With r²SCAN, we obtain for a (10-11)-oriented surface of Pt3Au2 [R-3m] (9.7 Å thick) a mean distance to the nearest neighbour of 2.709 Å, a distance between the film's outermost nuclei of 8.589 Å and a shortest distance between two atoms of 2.649 Å.
With GGA-PBEsol, we obtain for a (1 0 0)-oriented surface of VRhAs [Pnma] (12.1 Å thick) (remark: doubtful) a mean distance to the nearest neighbour of 2.383 Å, a distance between the film's outermost nuclei of 10.24 Å and a shortest distance between two atoms of 2.275 Å.
Calculations on the (110) surface of Ti2MoAu [P4/mmm] (4.5 Å film) with r²SCAN yield a density of states within about 0.2 eV of the Fermi level of 0.842 states/eV per atom.
With DFT-LDA, we obtain for Zr3TiVN5 [Imm2] (remark: not the ground state; doubtful: it includes the strain energy of another functional's geometry) a formation energy of -2.14 eV per atom.
With SCAN, we obtain for a neutral C interstitial in Ta2Pt9Al [P4/mmm] (24-atom cell) a density of states within about 0.4 eV of the Fermi level of 0.445 states/eV per atom.
With MS-PBEl, we obtain for Ba2SiO2S2 [P21/m] an electron effective mass of 0.82 electron masses.
Calculations on Cd substituting for Hf in 1T-HfTe2 [P-3m1] (1 in 9) with r²SCAN (remark: doubtful: it includes the strain energy of another functional's geometry) yield a substitution energy of 3.05 eV.
Calculations on ScAsTe [Pnma] with MACE-MPA-0 (machine-learned potential) yield a bulk modulus of 58 GPa.